DFT results

Q: What does r2SCAN+U give for trigonal ScTiRuO6 [P312, No. 149]?
A: The spin-spiral energy gain over the lowest collinear state is 2.3 meV per magnetic atom, the twist rate of the spin spiral is 587 ° per nm, the spin-spiral period is 6 Å and the angular deviation δθ from collinearity for the nearest twisted spin pair in the magnetic spiral is 24 deg.

Q: What does HSE06+D3 give for C28H30O2N8Se8S4 [P-1]?
A: The net magnetic moment μ is 0.0 μB per atom.

Q: What does r2SCAN meta-GGA give for tetragonal ordered Sc0.2In0.8N [I4/m, No. 87]?
A: The calculated band-gap energy is 1.1 eV.

Q: What does r2SCAN meta-GGA give for β-berlinite (aluminum phosphate)?
A: The E_f is -2.8 eV atom⁻¹.
Experiment gives AlPO4 (phase not stated) a formation enthalpy of -1733.8 kJ/mol (single crystal, 298 K).

Q: What does r2SCAN meta-GGA give for orthorhombic ordered Zr2.5Ti0.5N [Pmma, No. 51]?
A: The density is 6.34 g/cc, the decomposition energy ΔEd (compound minus competing phases) is 18 meV atom⁻¹, the cohesive energy per atom is 6.38 eV atom⁻¹ and the density of states at the Fermi energy is 0.44 per eV per atom.

Q: What does r2SCAN+U+rVV10 give for rhombohedral Pb3TiO4 [R3m, No. 160]?
A: The E_f is -1.7 eV atom⁻¹.

Task: estimate the r2SCAN meta-GGA result for the (121) surface of Fe9Si [I41/a].
Answer: surface formation energy 2.5 J/m2

Q: What does r2SCAN+rVV10 give for triclinic Sn2GeO4 [P-1, No. 2]?
A: The cell volume per atom is 15 Å³/atom.

Q: What does r2SCAN+U give for CuO [C2/c]?
A: The bulk modulus is 131 GPa.

Task: estimate the r2SCAN meta-GGA result for tetragonal Hf2TiNbGe2 [P-4m2, No. 115].
Answer: rigidity modulus 71 GPa and E-modulus 184 GPa

Q: What does derived from AFQMC on cohesion (with the RPA's size correction) give for tetragonal TlAg2AsS4 [I-42m, No. 121]?
A: The cohesive energy gain due to electron correlation is 1.74 eV atom⁻¹.

Task: estimate the r2SCAN meta-GGA result for Ba3Sn2As4 [P2/m].
Answer: net magnetic moment μ 0.0 μB per atom